Computed values

Compound; Space group; Case; Functional; Remark; Substitution energy [eV]
monoclinic Mo2ReS5Te; Cm, monoclinic; Sb_Te, 1 of 4 replaced; rVV10; -; -0.18
CdZnO2; I-42d; Cu substituting for Zn, 1 in 8; MACE-MPA-0 (machine-learned potential); -; 2.32
GeSi7; R-3m; Sb substituting for Ge, under +0.8% of biaxial strain in the (0001) plane ({111} on the underlying cubic axes), 1 in 4; GGA-PBEsol; -; 0.13
orthorhombic Pt5Cu2Ga; Pbam, orthorhombic; Ag_Cu, 1 of 8 replaced; GGA-PBEsol; -; 0.65
hexagonal La3AgSnS7; P6_3, hexagonal; As_S (site 3 of 3), 1 of 28 replaced; r²SCAN; -; 2.72
orthorhombic BaInSb; Pnma, orthorhombic; Si_Sb, 1 of 8 replaced; GGA-PBEsol; -; 1.25
ZrTe; P-6m2; I substituting for Te, 1 in 18; rMS-RPBEl; doubtful: it includes the strain energy of another functional's geometry; 1.73
beta-tellurium trioxide; -; Ru_Te, 1 of 8 replaced; GGA-PBEsol; doubtful: two programs disagree under PBEsol; 1.17
PuIr2; Fd-3m; W substituting for Pu, 1 in 8; LDA; doubtful: it includes the strain energy of another functional's geometry; 3.38
Y2PdSe; R-3m; Te substituting for Se, 1 in 7; MS1; doubtful: it includes the strain energy of another functional's geometry; 0.81
tetragonal Cd2InVAs4; I-4, tetragonal; W_V, 1 of 4 replaced; LDA; doubtful: it includes the strain energy of another functional's geometry; 1.07
Ti4ZnGeC2; P-6m2; B substituting for C, 1 in 8; r²SCAN; -; 1.43